DFT results

| formula | system | method | remark | reaction entropy change ΔS at 298 K and a pressure of 1 bar [J/(mol K)] | zero-point energy correction to the reaction enthalpy [kJ/mol] |
|---|---|---|---|---|---|
| homogeneous gas-phase protolytic reaction between MoF$_{5}$ and HI producing MoF$_{4}$I and HF | - | ωB97X-D3(BJ) | - | -10.4 | 7.4 |
| gas-phase reaction CH3CH2OH + Si(NH2)4 → NH3 + Si(NH2)3(OCH2CH3) | second reactant: a molecular model of an amino group; surface modeled: silicon nitride | ωB97X-D3(BJ) | - | 5.8 | -4.0 |
| the gas-phase oxidative addition Ru(tmm)(CO)2 + CH4 → RuH(CH3)(tmm)(CO)2 | tmm: trimethylenemethane | ωB97X-D3(BJ) | a species has a lower, rearranged form | -127.1 | -4.7 |
| gas-phase reaction HfCpCl3 + SiH3OSiOSiH3 → Hf(SiCl(OSiH3)2)CpCl2 | second reactant: a molecular model of a twofold Si, which is a silylene; surface modeled: silica | ωB97X-D3(BJ) | - | -187.9 | 5.4 |
| gas-phase reaction NH3 + SiH(OSiH3)3 → H2 + Si(NH2)(OSiH3)3 | second reactant: a molecular model of a hydride; surface modeled: silica | ωB97X-D3(BJ) | - | -15.2 | -18.3 |
| RuOF$_{4}$ + SiH$_{4}$ → RuO(SiH$_{3}$)F$_{3}$ + HF (silylation, gas phase) | - | ωB97X-D3(BJ) | a species has a lower, rearranged form | 21.5 | 1.0 |
| Si(CH$_{3}$)$_{3}$(N(CH$_{3}$)$_{2}$) + BH$_{3}$ → SiH(CH$_{3}$)$_{2}$(N(CH$_{3}$)$_{2}$) + BH$_{2}$CH$_{3}$ (gas phase, ligand exchange) | - | ωB97X-D3(BJ) | - | 29.8 | 3.0 |
| exchange reaction BCl$_{3}$(g) + SiH$_{2}$Cl$_{2}$(g) → BHCl$_{2}$(g) + SiHCl$_{3}$(g) | - | ωB97X-D3(BJ) | - | 5.6 | 2.2 |
| gas-phase reaction MoO2Br2 + Si(NH2)(OSiH3)3 → MoO(NHSi(OSiH3)3)(OH)Br2 | second reactant: a molecular model of an amino group on oxide; surface modeled: silicon oxynitride | ωB97X-D3(BJ) | the new group bends back onto the metal, which a surface may not allow | -223.2 | 5.2 |
| the gas-phase ligand exchange SiHCl3 + AlCl3 → SiCl4 + AlHCl2 | - | ωB97X-D3(BJ) | - | -7.5 | -4.6 |
| the gas-phase addition WOCl4 + HI → W(OH)Cl4I | - | ωB97X-D3(BJ) | - | -134.9 | 13.3 |
| the gas-phase oxygen transfer CrO2Cl2 + CO → CrOCl2 + CO2 | - | ωB97X-D3(BJ) | - | 18.1 | 4.8 |
| oxidative addition PtCl₂(CO)(g) + H₂(g) → PtH₂Cl₂(CO)(g) | - | ωB97X-D3(BJ) | a species has a lower, rearranged form | -104.2 | 15.8 |
| gas-phase reaction WF6 + SiF(OH)(OSiH3)2 → W(OSiF(OSiH3)2)F5 + HF | second reactant: a molecular model of a silanol beside a fluoride; surface modeled: silica | ωB97X-D3(BJ) | - | -38.6 | -3.7 |
| the gas-phase oxidative addition Ir(C2H4)Cp + SiH2Cl2 → IrH(SiHCl2)(C2H4)Cp | - | ωB97X-D3(BJ) | - | -181.7 | 12.2 |
| gas-phase reaction Si(CH3)3(N(CH3)2) + Si(OOH)(OSiH3)3 → Si(CH3)3(OOSi(OSiH3)3) + HN(CH3)2 | second reactant: a molecular model of a hydroperoxide; surface modeled: silica | ωB97X-D3(BJ) | - | -25.6 | 2.0 |